DFT results

antipolar orthorhombic (Pbca) Hf0.5Zr0.5O2 with Ga on 3.12% of the cation sites, Sc on 3.12% of the cation sites and compensating vacancies on 1.56% of the O sites (stress-free, one quasi-random Hf15Zr15GaScO63 cell) was studied in LDA (remark: not checked against measurements), where its energy above the polar orthorhombic phase (Pca2_1) equals -12.2 meV per formula unit.
Within HSE06 on r2SCAN+rVV10 geometries, the non-polar Pbcn phase of HfO2 with 3.12% of the cations replaced by Sr and 1.56% of the O sites vacant for charge compensation (zero stress, one Hf31SrO63 special quasirandom structure (SQS)) (remark: not checked against measurements) is found to have an energy above the polar orthorhombic phase (Pca2_1) of 18.4 meV per formula unit.
Ti-doped antipolar orthorhombic Pbca ZrO2 with 18.8% of the cation sites occupied by Ti (zero stress, one Zr26Ti6O64 special quasirandom structure (SQS)) was studied in HSE06 on r2SCAN+rVV10 geometries (remark: not checked against measurements), where its energy above the polar orthorhombic phase (Pca2_1) equals 14.6 meV per formula unit.
Y-Nb co-doped m-Hf0.5Zr0.5O2 (P21/c), 12.5 cat% Y and 12.5 cat% Nb (zero stress, one Hf12Zr12Y4Nb4O64 special quasirandom structure (SQS)) was studied in LDA (remark: not checked against measurements), where its energy above the polar orthorhombic phase (Pca2_1) equals -26.8 meV per formula unit.
monoclinic (P21/c) Hf0.5Zr0.5O2 with Lu on 12.5% of the cation sites and compensating vacancies on 3.12% of the O sites (stress-free, one quasi-random Hf14Zr14Lu4O62 cell) was studied in r2SCAN (remark: not checked against measurements), where its energy above the polar orthorhombic phase (Pca2_1) equals -37.6 meV per formula unit.
Within HSE06 on r2SCAN+rVV10 geometries, tetragonal (P42/nmc) HfO2 with Al on 6.25% of the cation sites and compensating vacancies on 1.56% of the O sites, with the dopants filling adjacent cation planes in turn, normal to the polar phase's c axis (stress-free, Hf30Al2O63 cell) (remark: the same calculation in r2SCAN+rVV10 missed its lab check; the tetragonal cell is distorted, and is tetragonal only on average) is found to have an energy above the polar orthorhombic phase (Pca2_1) of 15.5 meV per formula unit.
t-HfO2 (space group P42/nmc) co-doped with 12.5% Gd and 6.25% Ge on cation sites plus 3.12% compensating V_O per O site (zero stress, one Hf26Gd4Ge2O62 special quasirandom structure (SQS)) was studied in r2SCAN (remark: the same calculation in r2SCAN+rVV10 missed its lab check; the tetragonal cell is distorted, and is tetragonal only on average), where its energy above the polar orthorhombic phase (Pca2_1) equals -35.6 meV per formula unit.
monoclinic (P21/c) HfO2 with Y on 12.5% of the cation sites and Ta on 12.5% of the cation sites (stress-free, one quasi-random Hf24Y4Ta4O64 cell) was studied in r2SCAN (remark: not checked against measurements), where its energy above the polar orthorhombic phase (Pca2_1) equals -40.9 meV per formula unit.
In/Ta co-doped orthorhombic Pbcn Hf0.5Zr0.5O2 with 6.25% In and 6.25% Ta on the cation sites (zero stress, one Hf14Zr14In2Ta2O64 special quasirandom structure (SQS)) was studied in r2SCAN (remark: not checked against measurements), where its energy above the polar orthorhombic phase (Pca2_1) equals 25.1 meV per formula unit.
tetragonal (P42/nmc) HfO2 with La on 12.5% of the cation sites and F on 6.25% of the anion sites (stress-free, one quasi-random Hf28La4O60F4 cell) was studied in LDA (remark: the same calculation in r2SCAN+rVV10 missed its lab check; the tetragonal cell is distorted, and is tetragonal only on average), where its energy above the polar orthorhombic phase (Pca2_1) equals 6.1 meV per formula unit.
the antipolar Pbca phase of Hf0.5Zr0.5O2 with 12.5% cation-site Al and 6.25% anion-site F substitution (zero stress, one Hf14Zr14Al4O60F4 special quasirandom structure (SQS)) was studied in r2SCAN+rVV10 (remark: not checked against measurements; a more distorted form of the stress-free polar phase is lower), where its energy above the polar orthorhombic phase (Pca2_1) equals 14.6 meV per formula unit.
the antipolar Pbca phase of HfO2 with 6.25% cation-site Al and 3.12% anion-site F substitution (zero stress, one Hf30Al2O62F2 special quasirandom structure (SQS)) was studied in LDA (remark: not checked against measurements), where its energy above the polar orthorhombic phase (Pca2_1) equals -5.2 meV per formula unit.
Within HSE06 on r2SCAN+rVV10 geometries, the tetragonal (P42/nmc) phase of Hf0.5Zr0.5O2 doped with Zn on 6.25% of cation sites, with 3.12% of the O sites vacant for charge compensation (zero stress, one Hf15Zr15Zn2O62 special quasirandom structure (SQS)) (remark: the same calculation in r2SCAN+rVV10 missed its lab check) is found to have an energy above the polar orthorhombic phase (Pca2_1) of 7.6 meV per formula unit.
orthorhombic antipolar Hf0.5Zr0.5O2 (space group No. 61, Pbca) containing aluminum on 3.12% and tantalum on 3.12% of its cation sites (zero stress, one Hf15Zr15AlTaO64 special quasirandom structure (SQS)) was studied in HSE06 on r2SCAN+rVV10 geometries (remark: not checked against measurements), where its energy above the polar orthorhombic phase (Pca2_1) equals -3.0 meV per formula unit.
Within PBEsol, tetragonal (P42/nmc) ZrO2 with La on 12.5% of the cation sites, Si on 6.25% of the cation sites and compensating vacancies on 3.12% of the O sites (stress-free, one quasi-random Zr26La4Si2O62 cell) (remark: the same calculation in r2SCAN+rVV10 missed its lab check; the polar phase is strongly distorted; the tetragonal cell is distorted, and is tetragonal only on average) is found to have an energy above the polar orthorhombic phase (Pca2_1) of -69.7 meV per formula unit.
Within LDA, 12.5 cat.% Mo-doped tetragonal HfO2 (P42/nmc) with compensating vacancies on 6.25% of cation sites (zero stress, one Hf26Mo4O64 special quasirandom structure (SQS)) (remark: the same calculation in r2SCAN+rVV10 missed its lab check; the tetragonal cell is distorted, and is tetragonal only on average) is found to have an energy above the polar orthorhombic phase (Pca2_1) of -5.9 meV per formula unit.
monoclinic (P21/c) HfO2 with Sn on 3.12% of the cation sites and uncompensated vacancies on 1.56% of the O sites (stress-free, one quasi-random Hf31SnO63 cell) was studied in r2SCAN (remark: not checked against measurements), where its energy above the polar orthorhombic phase (Pca2_1) equals -47.7 meV per formula unit.
Within r2SCAN+rVV10, t-Hf0.5Zr0.5O2 (space group P42/nmc) co-doped with 3.12% Y and 3.12% Ga on cation sites plus 1.56% compensating V_O per O site (zero stress, one Hf15Zr15YGaO63 special quasirandom structure (SQS)) (remark: this method missed its lab check) is found to have an energy above the polar orthorhombic phase (Pca2_1) of 13.6 meV per formula unit.
Within PBEsol, tetragonal ZrO2:Ga,Ta (P42/nmc, 6.25% Ga and 6.25% Ta relative to all cations) (zero stress, one Zr28Ga2Ta2O64 special quasirandom structure (SQS)) (remark: the same calculation in r2SCAN+rVV10 missed its lab check) is found to have an energy above the polar orthorhombic phase (Pca2_1) of 4.4 meV per formula unit.
tetragonal ZrO2 in P42/nmc with Ce on 6.25% of cation sites, dopants filling adjacent cation planes in sequence, normal to b of the polar phase (Zr30Ce2O64 supercell, cell shape and volume relaxed to zero stress) was studied in LDA (remark: the same calculation in r2SCAN+rVV10 missed its lab check), where its energy above the polar orthorhombic phase (Pca2_1) equals -2.2 meV per formula unit.
t-HfO2 (space group P42/nmc) co-doped with 6.25% Gd and 3.12% Ti on cation sites plus 1.56% compensating V_O per O site (zero stress, one Hf29Gd2TiO63 special quasirandom structure (SQS)) was studied in r2SCAN (remark: the same calculation in r2SCAN+rVV10 missed its lab check), where its energy above the polar orthorhombic phase (Pca2_1) equals 25.3 meV per formula unit.
antipolar orthorhombic Pbca Hf0.5Zr0.5O2 with 1.56% uncompensated O vacancies on the O sites (zero stress, one Hf16Zr16O63 special quasirandom structure (SQS)) was studied in HSE06 on r2SCAN+rVV10 geometries (remark: not checked against measurements), where its energy above the polar orthorhombic phase (Pca2_1) equals -12.1 meV per formula unit.
antipolar orthorhombic (Pbca) ZrO2 with Ge on 3.12% of the cation sites and uncompensated vacancies on 1.56% of the O sites (stress-free, one quasi-random Zr31GeO63 cell) was studied in LDA (remark: not checked against measurements), where its energy above the polar orthorhombic phase (Pca2_1) equals -6.9 meV per formula unit.
tetragonal ZrO2:Y,Nb (P42/nmc, 3.12% Y and 3.12% Nb relative to all cations) (zero stress, one Zr30YNbO64 special quasirandom structure (SQS)) was studied in LDA (remark: the same calculation in r2SCAN+rVV10 missed its lab check), where its energy above the polar orthorhombic phase (Pca2_1) equals 5.1 meV per formula unit.